DFT results

[mBEEF] orthorhombic Br2CsF2Rb (Cmcm, orthorhombic): electron effective mass = 1.62 electron masses
[PBEsol] orthorhombic CaIn4Zn(110) slab (Cmcm, orthorhombic), 13.0 Å film: work function = 3.7 eV
[HSE06] Al2AsBi (I-42d): volume = 27 Å³ per atom
[mBEEF] Ag6Au2Sb, slab model of the (010) surface, about 13 Å thick (on the ordered crystal's own axes), with Hg for the outermost Ag: work function = 4.6 eV
[B3PW91] hexagonal AgS2Ta (P63/mmc, hexagonal), V_Ta^{0}, 32-atom cell: largest spin moment on one atom = 0.142 μB
[LDA] HfTaTi2Se8 (Cm), sheet, 2 layers: work function = 5.4 eV
[PBEsol] tetragonal Br5ClHfRb2 (I4mm, tetragonal), V_Rb^{0}, 36-atom cell, from the pure elements (remark: doubtful: the cell's symmetry or starting geometry may have kept it from a lower structure): formation energy = 4.6 eV
[HSE06] orthorhombic InMgNi(010) slab (Pnma, orthorhombic), 6.4 Å film: work function = 3.8 eV
[r²SCAN+rVV10] rhombohedral Al2CuNi(11-20) slab (R3m, rhombohedral), 8.2 Å film: surface energy = 1.6 J/m²
[optB88-vdW] monoclinic CrV4W (P2/m, monoclinic): volume = 13 Å³ per atom
[r²SCAN+rVV10] cubic spinel zinc gallate, Se_Zn, 1 in 4: substitution energy = 5.6 eV
[r²SCAN] tetragonal Ag6O8SSn (I41/amd, tetragonal): reflectance at 589 nm = 18.64 %, refractive index at 589 nm = 2.433, extinction coefficient at 589 nm = 0.418, refractive index at 193 nm = 1.735, extinction coefficient at 193 nm = 0.636